Simulation summary

Calculations on α-BaZn2As2 [No. 62] with G0W0 from HSE06 with spin-orbit coupling yield a signed inversion gap at the G0W0 level (negative when bands are inverted) of 1.59 eV and an energy margin of the topological classification (G0W0) of 1.59 eV.